Calculated properties

According to r2SCAN, Al₂AsGa₂Sb₃ in Cm has a lattice constant a of 7.383 Å, a lattice constant b of 4.266 Å, a lattice constant c of 14.08 Å, a density of 4.745 g/cm³, a mean distance to the nearest neighbour of 2.588 Å and a mean distance from As to its 4 nearest neighbours of 2.547 Å.
According to rVV10, Ge₈S₃Se₃Te₂ in Cm (remark: without LO-TO splitting) has a highest zone-center phonon frequency of 282 cm-1.
According to r2SCAN, Cu replacing Au (Cu_Au) in Ag₂Au in Fddd (sublattice concentration 1/8) has a density of states within about 0.4 eV of the Fermi level of 0.273 states/eV per atom.
At the r2SCAN level, Ge replacing Si (Ge_Si) in AlLa₂Si in Pmc2₁ (sublattice concentration 1/8) shows a lattice constant a of 4.164 Å, a lattice constant b of 6.153 Å, a lattice constant c of 8.630 Å, a mean distance from the doped site to its 2 nearest neighbours of 2.625 Å and a change in volume per atom of 0.183 %.
According to optB86b-vdW, a (1 0 0)-oriented surface of Mo₃Ta₄ in C2/m (10.1 Å thick layer) has a density of states within about 0.2 eV of the Fermi level of 0.863 states/eV per atom.
At the r2SCAN level, a (0 1 0)-oriented surface of SSc₅Se₄ in Immm (5.3 Å thick layer) shows a calculated band gap of 0.00 eV.
At the r2SCAN+D3(BJ) level, N substituting for S (site 1 of 3) in HfSnS3Se in P-1 (1 in 12) shows a net spin moment of the cell of 1 μB and a largest spin moment on one atom of 0.772 μB.
According to HSE06, a (1 0 0)-oriented surface of Ag₅Au₃ in I4̄m2 (8.1 Å thick layer) has a calculated band gap of 0.00 eV.
At the HSE06 level, CoTi₂ in I4/mmm shows a density of states within about 0.4 eV of the Fermi level of 0.569 states/eV per atom, a spin polarisation near the Fermi level of 16.31 % and a largest spin moment on one atom of 1.653 μB.
At the DD-r2SCANH level, S substituting for O (next to 1 H and 1 P) in ferroelectric RbH2PO4 in Fdd2 (1 in 16) shows a calculated widest gap near the Fermi level of 8.135 eV and a calculated gap between filled and empty levels of 8.135 eV.
At the PBEsol level, a neutral Ni-on-Ir antisite (next to 12 Ir) in Ir3Ni in P4/mmm (32-atom cell, Ir-rich) shows a formation energy of 0.11 eV.
According to PET-OMat-S (machine-learned potential), Rh2CuAl3 in P4/mmm (remark: without LO-TO splitting) has a highest zone-center phonon frequency of 354 cm-1.
At the GAM level, CN₃Zr₄ in P1̄ shows a density of states within about 0.4 eV of the Fermi level of 0.301 states/eV per atom.
At the HSE06 level, Br replacing Te (Br_Te) (12-fold site) in Pd₂₀Te₇ in R3̄ (sublattice concentration 1/14) (remark: doubtful: it includes the strain energy of another functional's geometry) shows a substitution energy of 2.05 eV.
At the SCAN+rVV10 level, CFe₂MnSc in P4/mmm shows a calculated band gap of 0.00 eV.
According to vdW-DF-cx, a (1 1 0)-oriented surface of ScSe₄Y₄ in I4/m (6.2 Å thick layer) (remark: doubtful: it includes the strain energy of another functional's geometry) has a surface energy of 0.97 J/m2.
According to r2SCAN, a neutral missing In atom (v_In) in AgIn₃Pt₂Y₃ in P31m (27-atom cell, μ_i = μ_i(pure element)) has a formation energy of 1.23 eV.
According to HSEsol, As replacing Al (As_Al) in MnAl (manganese aluminum) in Pm3̄m (sublattice concentration 1/16) has a density of states within about 0.4 eV of the Fermi level of 0.362 states/eV per atom, a spin polarisation near the Fermi level of -47.02 % and a largest spin moment on one atom of 3.766 μB.
At the PBEsol level, GeO₇Sc₂Si in P2₁ shows a formation energy of -2.94 eV/atom.
According to r2SCAN, Ag₆Pd₂Ru in Immm has a density of states within about 0.4 eV of the Fermi level of 0.477 states/eV per atom, a spin polarisation near the Fermi level of -43.81 % and a largest spin moment on one atom of 2.106 μB.
At the r2SCAN level, W substituting for Co in CsCl-type CoSi in Pm-3m (6.25% W) shows a density of states within about 0.4 eV of the Fermi level of 0.290 states/eV per atom, a spin polarisation near the Fermi level of -16.80 %, a net spin moment of the cell of 12.66 μB and a largest spin moment on one atom of 0.994 μB.
At the r2SCAN level, HfN₂Zr in P6̄m2 shows a formation energy of -1.88 eV/atom.
According to HSE12s, Ga₃NiSr in I4mm has a density of states within about 0.2 eV of the Fermi level of 0.387 states/eV per atom.
At the r2SCAN level, the (100) surface of Na2CdTiO4 in I-4 (12.7 Å film) shows a calculated smallest direct gap of 2.852 eV.